First-principles data

- C10H10N4O in P-1, No. 2: r2SCAN+rVV10 energy separation ΔE to the next valence band 0.15 eV
- CuPd5Zn4 in P4/mmm, No. 123: r2SCAN Im ε_inter at ħω = 3 eV 8.6, Im ε_inter at ħω = 5 eV 6.2
- F6GeLiNa in P312, No. 149: r2SCAN + SOC energy separation of the spin-split valence bands 3 meV, spin splitting of the conduction band 0.00 meV
- AsBrHgS2 in P21/m, No. 11: r2SCAN+rVV10 mean atomic volume 26 A^3/atom